Calculated properties

1. clean monoclinic HfO₂(001) surface, C atom (in C4H10Al; bonded to 2 H, C and Al, and to Hf of the surface) of reacted AlEt3 (split into C4H10Al (on Hf and O) and C2H5 (on Hf)), adsorbed at an areal density of 0.95/nm²: r²SCAN ΔSCF on r²SCAN+rVV10 geometries (remark: its lab check passed, but had no case like this; the surface is metastable, as it has a lower form; other products may be lower) binding energy E_b of the carbon 1s level with respect to the vacuum level of the surface without adsorbates (calibrated to one measured line) 288.85 eV
2. OH/H-terminated Si₀.₅Ge₀.₅(100) (OH on Si and H on Ge of each dimer, alternating sides along the row), C atom (in C5H13AlO; bonded to 3 H and C; one of 2 alike) of reacted AlMe2(OiPr) (turned into C5H14AlO2 (with OH from the slab, on Si)), adsorbed at an areal density of 0.82/nm²: r²SCAN ΔSCF on r²SCAN+rVV10 geometries (remark: its lab check passed, but had no case like this; one random arrangement of the alloy; other products may be lower) binding energy E_b of the carbon 1s level with respect to the vacuum level of the surface without adsorbates (calibrated to one measured line) 288.97 eV